Computed values

r²SCAN with independent particles and HSE06's gap, at 405 nm run on B3AsSe6 (Pa-3, no. 205), gap: HSE06, wavelength: 405, thickness: 500 finished: real part of the refractive index at 405 nm (provided the direct gap exceeds the photon energy) = 2.63, birefringence Δn at 405 nm for a photon energy below the direct gap = 0.000